Formula, Case, Method, Remark, Segregation energy from its most stable site in bulk Ru (negative if bound) [eV]
hcp Ru asymmetric 64° GB (8 -9 1 12)/(3 2 -5 -18) with interstitial O, "site ranked 12 of 159 by stability with a machine-learned interatomic potential (1 = most stable), 0.8 solute atoms/nm²", PBEsol, not checked against measurements; the solute changed the boundary's structure, -2.13